DFT results

compound	system	method	remark	result
Al(NMe2)3 adsorbed on Si0.5Ge0.5(100)-(2×1), with one H on each dimer atom	associative (non-dissociative) adsorption at 0.82 nm⁻²	RPBE-D3//r2SCAN+rVV10	not checked against measurements; one random arrangement of the alloy; counts from the monomer, though the vapour can be largely dimers; at best metastable, as a reacted form is lower in r2SCAN+rVV10	adsorption energy E$_{ads}$ (negative = exothermic) -0.60 eV
amorphous In-Ga-Zn oxide (In:Ga:Zn = 5:1:3)	In atom (bonded to 6 O at 2.07 to 2.31 Å), defect-free, quenched sample 3	LAK on r2SCAN geometries	such values missed their lab check, which had only other elements; a learned potential made the glass	¹¹⁵In C_Q 252 MHz